Simulation summary

[HSE06] lithium scandate in #141: calculated direct band gap = 5.79 eV
[HSE06] Cd2Al2Te5 in #5: calculated direct band gap = 2.28 eV
[HSE06] SrYbHf2O6 in #146: calculated direct band gap = 2.19 eV
[HSE06] AcCuNb2O7 in #123: calculated direct band gap = 2.48 eV
[HSE06] ordered KSn0.5Ge0.5F3 in #6: calculated direct band gap = 4.95 eV
[HSE06] RbKBiAs in #19: calculated direct band gap = 1.00 eV
[HSE06] KLuTe2 in P-3m1: calculated direct band gap = 2.69 eV, mass density = 5.55 g cm⁻³, formation energy ΔE_cp relative to the most competing phases = 15 meV/atom
[HSE06] Cs2MgMnF6 in #123: calculated direct band gap = 6.67 eV, mass density = 4.87 g cm⁻³
[HSE06] perovskite cadmium hafnate: calculated direct band gap = 4.06 eV
[PBE] beryllium carbonate in #91: calculated direct band gap = 6.05 eV
[HSE06] Ca6AuN3Br2 in #164: calculated direct band gap = 1.60 eV
[HSE06] LuAgSe2 in P212121: calculated direct band gap = 2.04 eV
[r2SCAN] FePtO4 in #11: calculated direct band gap = 0.84 eV
[HSE06] Pt2SeBr2 in #15: calculated direct band gap = 1.86 eV
[r²SCAN+D4] (S4Br2)(BBr3)2 in C2: calculated direct band gap = 1.98 eV
[HSE06] germania in #186: calculated direct band gap = 5.87 eV; vs observed: GeO2 (rutile, P42/mnm): optical gap 5.35 eV (direct-allowed transition)
[r²SCAN+U] Ba3Mn2O5 in #199: calculated direct band gap = 1.21 eV
[HSEsol] K2ZnAs2 in #15: calculated direct band gap = 1.56 eV, mass density = 3.47 g cm⁻³, formation energy ΔE_cp relative to the most competing phases = 114 meV/atom
[HSE06] PZO in #161: calculated direct band gap = 4.07 eV
[HSE06] Pb4SnSe5 in R-3m: calculated direct band gap = 0.47 eV
[HSE06] NiTeS in #4: calculated direct band gap = 0.90 eV
[HSE06] Na3TaTe4 in #215: calculated direct band gap = 2.86 eV
[HSEsol] Cs2NaP7 in #8: calculated direct band gap = 2.74 eV, mass density = 2.17 g cm⁻³, formation energy ΔE_cp relative to the most competing phases = 73 meV/atom
[HSE06] KLiTe in #129: calculated direct band gap = 3.37 eV